formula & symmetry & system & functional & remark & calculated energy gap [eV] \\
\hline
MnNi$_3$Pt & I4mm & on the lattice of MnNi3Co & hybrid DFT (HSE06) & - & 0.00 \\
Yb$_2$Sc$_2$O & P4/mmm & at 8 GPa & PBEsol+SOC & 4f levels left out & 0.00 \\
Co$_2$Cu$_3$NiAl$_6$ & Pm & - & PBEsol+DMFT & - & 0.00 \\
Ag$_2$BiSbO$_4$ & C2 & - & hybrid DFT (HSE06) & - & 2.06 \\